Calculations on Al2AgTi [I-4m2, tetragonal] with DFT (PBEsol) yield a density of electronic states g(E) within roughly 0.2 eV on either side of the Fermi level of 0.773 states/eV per atom, a ⟨vF⟩ of 3.740 10⁵ m/s, a GH of 53.61 GPa, a Young's modulus E in the Hill approximation of 139.0 GPa, an elastic tensor component C11 of 169.5 GPa and an elastic tensor component C12 of 95.50 GPa.